{"formula": "O4 Sn1 Sr2", "sg": "P4_2/ncm", "xc": "r2SCAN+rVV10", "crystal density [g/cm^3]": 5.77, "decomposition energy ΔEd (compound minus competing phases) [meV/atom]": -9, "atomisation energy per atom [eV per atom]": 5.40}
{"formula": "Ir2 Lu1 Sc1", "sg": "P4/mmm", "xc": "r²SCAN", "crystal density [g/cm^3]": 14.29, "decomposition energy ΔEd (compound minus competing phases) [meV/atom]": 10, "atomisation energy per atom [eV per atom]": 6.71, "DOS at EF [per eV per atom]": 0.29}
{"formula": "As2 Sr1 Zn2", "sg": "P-3m1", "xc": "r²SCAN", "crystal density [g/cm^3]": 5.47, "decomposition energy ΔEd (compound minus competing phases) [meV/atom]": -91, "atomisation energy per atom [eV per atom]": 2.91}
{"formula": "CdBeS2", "sg": "I-42d", "xc": "r2SCAN+rVV10", "crystal density [g/cm^3]": 4.09, "decomposition energy ΔEd (compound minus competing phases) [meV/atom]": 29, "atomisation energy per atom [eV per atom]": 3.82}